At the r2SCAN+rVV10 level, the reaction [CH3O3S]* + HfCl4 → Cl* + [CH3O3S]HfCl3 at a full inhibitor layer of methanesulfonic acid (bound by MeSO3H + OH* → CH3SO3* + H2O; 3.4 per nm²) on OH-terminated amorphous SiO<sub>2</sub> (4.1 OH nm⁻²) (cell footprint 1.45 nm²) (remark: not checked against measurements; one patch of a glass that a learned potential made; the slab has a lower form) shows a transition-state energy (relative to the separated reactants) of 0.01 eV, an activation barrier (from the adsorbed state) of 1.34 eV, a reaction energy (from the separated reactants to the adsorbed products) of -0.83 eV and a reaction energy (from the separated reactants to the separated products) of 0.42 eV.